| Formula | Space group | System | Theory | Remark | Result |
|---|---|---|---|---|---|
| (0001) face of beta-Si$_3$N$_4$ carrying 6.0 NH$_2$ sites and 6.0 NH sites per nm² | - | band of the symmetric N-H stretch of weakly hydrogen-bonded NH2 bonded to Hf and Si (one mode per cell) at the reacting site before the step N-HfCl3* + NH3 → N-HfCl2(NH2)* + HCl (earlier: HfCl4 binds at N-H and loses Cl as HCl), 1.5 nm² cell | PBEsol | such values missed their lab check in r2SCAN+rVV10 | harmonic vibrational wavenumber ν̃ 3331 1/cm |
| bare AlN(10-10) | - | band of the umbrella of CH3 bonded to N (mixed with the antisymmetric deformation of CH3 bonded to N; the lower in wavenumber of 2 such; one mode per cell) at the reacting site after the step SiMe3(NMe2) → SiMe3* + NMe2*, 0.9 nm² cell | PBEsol | the product may have lower forms | harmonic vibrational wavenumber ν̃ 1334 1/cm |
| monoclinic zirconium(IV) oxide | - | vacancy–H defect pair (V$_{O}$–H$_{i}$), charge -1, at a 4-fold site of O, C1 symmetry, local vibrational mode: the 2nd highest of 2 | r2SCAN | the structure may be metastable in r2SCAN | ω$_{harm}$ 1078 1/cm; harmonic frequency calculated in the 72-atom host supercell with one k-point 1070 1/cm; harmonic vibrational frequency with ¹⁸O substituted for ¹⁶O at an O site 2.32 Å from the defect H atom 1077 1/cm |
| α-quartz silicon(IV) oxide | - | B–Cu defect pair (B$_{Si}$–Cu$_{i}$), charge 0, C1 symmetry, local vibrational mode: the highest of 4, mostly of atoms other than the defect's B, in a phonon gap | PBEsol at r2SCAN's lattice | its lab check passed, but had no case like this | ω$_{harm}$ 1005 1/cm |
| monoclinic hafnium(IV) oxide | P2$_1$/c, no. 14 | Ti–N defect pair (Ti$_{Hf}$–N$_{i}$), charge +3, C1 symmetry, local vibrational mode: the highest of 2 | RPBE at r2SCAN's lattice | its lab check passed, but had no case like this; the structure may be metastable in r2SCAN | ω$_{harm}$ (96-site cell) 967 1/cm |
| alpha-aluminum(III) oxide | - | C–Ge defect pair (C$_{O}$–Ge$_{Al}$), charge -1, C1 symmetry, local vibrational mode: the highest of 2 | r2SCAN | its lab check passed, but had no case like this | ω$_{harm}$ 1086 1/cm; harmonic vibrational wavenumber after ¹²C → ¹³C isotopic substitution of the defect's C 1048 1/cm |
| HfZrO4 | Pc | Y on Zr's site next to interstitial H, polar orthorhombic phase, Hf and Zr in alternate (001) planes, charge 0, C1 symmetry, local vibrational mode: the 2nd highest of 3, a bend or wag of H across its bond to O | RPBE at r2SCAN's lattice | - | ω$_{harm}$ 938 1/cm |
| monoclinic indium gallium zinc oxide | P2/m, no. 10 | Li–Si defect pair (Li$_{Zn}$–Si$_{Ga}$), Ga and Zn ordered in rows, charge 0, C1 symmetry, local vibrational mode: the 2nd highest of 4 | PBEsol at r2SCAN's lattice | its lab check passed, but had no case like this | ω$_{harm}$ 837 1/cm |
| clean Si(111)-2×2 with adatoms | - | band of the wag of SiH2 bonded to C and Si (mixed with the rock of CH3 bonded to Si; Si-C stretch of CH3 bonded to Si; one mode per cell) at the reacting site after the step SiH3CH3(g) → SiH2CH3* + H* (at an adatom and the nearest rest atom (bare Si and bare Si)), 1.5 nm² cell | PBEsol | the product may have lower forms | harmonic vibrational wavenumber ν̃ 641 1/cm |
| wurtzite GaN | P63mc | P on Ga's site, charge +2, C3v symmetry, local vibrational mode: the 2nd highest of 5, mainly a stretch of N-P, degenerate | HSE06 at r2SCAN's lattice | - | ω$_{harm}$ 812 1/cm |
| Ge(100)-2×1 saturated with one OH and one H per dimer (OH groups aligned on one side of the row) | - | band of the bend of OH bonded to Ge (mixed with the rock of CH3 bonded to C; the higher in wavenumber of 2 such; one mode per cell) at the reacting site after the step O-H* + Hf(NEtMe)4 → O-Hf(NEtMe)3* + HNEtMe, 1.3 nm² cell | rev-vdW-DF2 | the product may have lower forms | harmonic vibrational wavenumber ν̃ 1060 1/cm |
| gaseous WCl2Br⁻ | - | quintet, anion of: bromodichlorotungsten | ωB97X-D3(BJ) | - | ω_1 (harmonic, 6 modes in ascending order) 51 1/cm; ω_2 (harmonic, 6 modes in ascending order) 71 1/cm; ω_3 (harmonic, 6 modes in ascending order) 97 1/cm; ω_4 (harmonic, 6 modes in ascending order) 224 1/cm; ω_5 (harmonic, 6 modes in ascending order) 319 1/cm; ω_6 (harmonic, 6 modes in ascending order) 329 1/cm |